DFT results

Mg-site Al in Mg3 Zr4 in #176 (substitution level 1/12) was studied in PBEsol, where its energy of substitution equals -0.6 eV.
Ir-site Cd in pyrite-type IrO2 (substitution level 1/16) was studied in BLYP (remark: doubtful: the average over energy may be far from the value at the Fermi level itself, and can even change the other way), where its N(E) within ~0.4 eV of EF equals 0.615 states/eV per atom.
Within HISS, Au1 Br2 Se6 in #2 (remark: doubtful: the average over energy may be far from the value at the Fermi level itself, and can even change the other way) is found to have a N(E) within ~0.4 eV of EF of 0.283 states/eV per atom.
Within r2SCAN, La2 Rh4 Sb3 Y1 in #115 is found to have a cell length a of 4.425 Å and a lattice parameter c of 11.37 Å.